Computed values

The neutral copper vacancy (V_Cu) (next to 6 Al, 3 Cu and 1 Ru) in RuCu4Al5 in #8 (supercell of 30 atoms) was studied in optB88-vdW, where its density of states within about 0.4 eV of the Fermi energy equals 0.355 states/eV per atom.